compound & symmetry & case & functional & remark & result \\
\hline
Ga$_2$O$_3$ & C2/m, No. 12 & cleavage along the ($\bar{1}$11) plane, β-Ga2O3 type, a > c > b, monoclinic angle 104°, cut across a 0.30 Å interlayer spacing, O termination on both faces & DFT (r2SCAN) & - & normal traction T$_n$ at rigid opening δ = 1.4 Å 13.2 GPa; normal traction T$_n$ at rigid opening δ = 1.9 Å 6.47 GPa; normal traction T$_n$ at rigid opening δ = 2.6 Å 2.39 GPa; normal traction T$_n$ at rigid opening δ = 3.6 Å 0.67 GPa \\
Ru & Fm-3m & cleavage on the (111) plane, cut between atomic planes 2.19 Å apart & DFT (r2SCAN) & - & normal traction T$_n$ at rigid opening δ = 0.15 Å 23.2 GPa; normal traction T$_n$ at rigid opening δ = 0.3 Å 34.3 GPa; normal traction T$_n$ at rigid opening δ = 0.45 Å 38.3 GPa; normal traction T$_n$ at rigid opening δ = 0.51 Å 38.6 GPa; normal traction T$_n$ at rigid opening δ = 0.6 Å 38.1 GPa; normal traction T$_n$ at rigid opening δ = 0.8 Å 34.4 GPa \\
AlIr & Pm$\bar{3}$m, No. 221 & cleavage along the (100) plane, interlayer spacing 1.50 Å at the cut, Al termination on one face and Ir on the other & DFT (r2SCAN) & - & normal traction T$_n$ at rigid opening δ = 0.15 Å 21.1 GPa; normal traction T$_n$ at rigid opening δ = 0.3 Å 31.1 GPa; normal traction T$_n$ at rigid opening δ = 0.45 Å 36.0 GPa; normal traction T$_n$ at rigid opening δ = 0.6 Å 37.3 GPa; normal traction T$_n$ at rigid opening δ = 0.67 Å 37.4 GPa; normal traction T$_n$ at rigid opening δ = 0.8 Å 36.9 GPa \\
NiSi2 & Fm-3m & cleavage on the (110) plane, fluorite-type structure, cut between atomic planes 1.90 Å apart, with Ni and Si outermost on both sides & DFT (r2SCAN) & - & normal traction T$_n$ at rigid opening δ = 0.15 Å 15.1 GPa; normal traction T$_n$ at rigid opening δ = 0.3 Å 22.3 GPa; normal traction T$_n$ at rigid opening δ = 0.45 Å 23.9 GPa; normal traction T$_n$ at rigid opening δ = 0.6 Å 22.5 GPa; normal traction T$_n$ at rigid opening δ = 0.8 Å 17.9 GPa; normal traction T$_n$ at rigid opening δ = 1.05 Å 12.6 GPa \\
Cu & Fm$\bar{3}$m, No. 225 & (110) cleavage through a layer of interstitial H, hydrogen sheet concentration 2.77/nm², equivalent to 1 in every 4 primitive planar cells, neutral supercell, split at an interlayer distance of 1.26 Å & DFT (r2SCAN) & - & normal traction T$_n$ at rigid opening δ = 2.2 Å 5.89 GPa \\
Al$_2$O$_3$ & R$\bar{3}$c, No. 167 & cleavage along the (01$\bar{1}$2) plane, corundum phase, O termination on both faces, interlayer spacing 1.35 Å at the cleavage plane & DFT (r2SCAN) & - & normal traction T$_n$ at rigid opening δ = 0.15 Å 29.7 GPa; normal traction T$_n$ at rigid opening δ = 0.3 Å 41.2 GPa; normal traction T$_n$ at rigid opening δ = 0.41 Å 43.1 GPa; normal traction T$_n$ at rigid opening δ = 0.45 Å 42.9 GPa; normal traction T$_n$ at rigid opening δ = 0.6 Å 39.8 GPa; normal traction T$_n$ at rigid opening δ = 0.8 Å 32.8 GPa \\
TiN & Fm$\bar{3}$m, No. 225 & cleavage along the (210) plane, titanium and nitrogen in the top layer of each fracture surface, split between planes spaced 0.95 Å apart & DFT (r2SCAN) & r2SCAN probably overstates the clean faces' magnetism & normal traction T$_n$ at rigid opening δ = 1.05 Å 27.3 GPa; normal traction T$_n$ at rigid opening δ = 1.4 Å 17.7 GPa; normal traction T$_n$ at rigid opening δ = 1.9 Å 8.85 GPa; normal traction T$_n$ at rigid opening δ = 2.6 Å 3.65 GPa; normal traction T$_n$ at rigid opening δ = 3.6 Å 1.15 GPa \\
BaTiO3 & P4mm & cleavage on the (100) plane, tetragonal perovskite structure, cut between atomic planes 1.99 Å apart, with Ti and O outermost on one side and Ba and O on the other & DFT (r2SCAN) & in r2SCAN the structure is unstable, or nearly so, even before it's strained & normal traction T$_n$ at rigid opening δ = 1.4 Å 8.05 GPa; normal traction T$_n$ at rigid opening δ = 1.9 Å 4.19 GPa; normal traction T$_n$ at rigid opening δ = 2.6 Å 1.57 GPa; normal traction T$_n$ at rigid opening δ = 3.6 Å 0.35 GPa \\
AlNi & Pm$\bar{3}$m, No. 221 & cleavage along the (310) plane, nickel and aluminum in the top layer of each fracture surface, split between planes spaced 0.90 Å apart & DFT (r2SCAN) & r2SCAN probably overstates the clean faces' magnetism & normal traction T$_n$ at rigid opening δ = 1.05 Å 25.2 GPa; normal traction T$_n$ at rigid opening δ = 1.4 Å 19.7 GPa; normal traction T$_n$ at rigid opening δ = 1.9 Å 12.3 GPa; normal traction T$_n$ at rigid opening δ = 2.6 Å 5.33 GPa; normal traction T$_n$ at rigid opening δ = 3.6 Å 1.76 GPa \\
Al & Fm$\bar{3}$m, No. 225 & (111) cleavage through a layer of substitutional Cd on Al sites, cadmium sheet concentration 3.63/nm², equivalent to 1 in every 4 primitive planar cells, neutral supercell, split at an interlayer distance of 2.30 Å & DFT (r2SCAN) & - & normal traction T$_n$ at rigid opening δ = 0.25 Å 9.15 GPa; normal traction T$_n$ at rigid opening δ = 0.45 Å 11.1 GPa; normal traction T$_n$ at rigid opening δ = 0.65 Å 10.5 GPa; normal traction T$_n$ at rigid opening δ = 0.9 Å 8.52 GPa; normal traction T$_n$ at rigid opening δ = 1.4 Å 5.00 GPa; normal traction T$_n$ at rigid opening δ = 2.2 Å 2.20 GPa \\
Si & Fd$\bar{3}$m, No. 227 & cleavage along the (211) plane, one atomic layer split between the two cleavage faces & DFT (r2SCAN) & this cut was chosen for its relaxed work, and a flat one may break fewer bonds & normal traction T$_n$ at rigid opening δ = 0.15 Å 12.8 GPa; normal traction T$_n$ at rigid opening δ = 0.3 Å 20.1 GPa; normal traction T$_n$ at rigid opening δ = 0.45 Å 23.9 GPa; normal traction T$_n$ at rigid opening δ = 0.6 Å 25.4 GPa; normal traction T$_n$ at rigid opening δ = 0.69 Å 25.6 GPa; normal traction T$_n$ at rigid opening δ = 0.8 Å 25.4 GPa \\
Co & P63/mmc & cleavage through a sheet of Ge on Co sites in the (0001) plane, 4.78 Ge per nm² or 1 per 4 primitive cells of the plane, neutral cell, cut between atomic planes 1.98 Å apart & DFT (PBEsol) & - & normal traction T$_n$ at rigid opening δ = 2.2 Å 4.94 GPa \\
WC & P$\bar{6}$m2, No. 187 & cleavage along the (0001) plane, isostructural with WC, split between atomic planes initially 1.42 Å apart, exposing C on one face and W on the opposite face & DFT (r2SCAN) & - & normal traction T$_n$ at rigid opening δ = 1.05 Å 69.1 GPa; normal traction T$_n$ at rigid opening δ = 1.4 Å 40.7 GPa; normal traction T$_n$ at rigid opening δ = 1.9 Å 17.2 GPa; normal traction T$_n$ at rigid opening δ = 2.6 Å 4.82 GPa; normal traction T$_n$ at rigid opening δ = 3.6 Å 0.88 GPa \\
TaN & P$\bar{6}$m2, No. 187 & cleavage along the (10$\bar{1}$0) plane, isostructural with WC, split between atomic planes initially 1.70 Å apart, exposing N on one face and Ta on the opposite face & DFT (r2SCAN) & - & normal traction T$_n$ at rigid opening δ = 1.05 Å 40.5 GPa; normal traction T$_n$ at rigid opening δ = 1.4 Å 17.9 GPa; normal traction T$_n$ at rigid opening δ = 1.9 Å 3.96 GPa; normal traction T$_n$ at rigid opening δ = 2.6 Å 1.36 GPa; normal traction T$_n$ at rigid opening δ = 3.6 Å 0.48 GPa \\
Ag & Fm$\bar{3}$m, No. 225 & cleavage along the (111) plane, cleaved between atomic layers spaced 2.37 Å apart & DFT (r2SCAN) & - & normal traction T$_n$ at rigid opening δ = 1.05 Å 8.93 GPa; normal traction T$_n$ at rigid opening δ = 1.4 Å 6.34 GPa; normal traction T$_n$ at rigid opening δ = 1.9 Å 3.70 GPa; normal traction T$_n$ at rigid opening δ = 2.6 Å 1.60 GPa; normal traction T$_n$ at rigid opening δ = 3.6 Å 0.38 GPa \\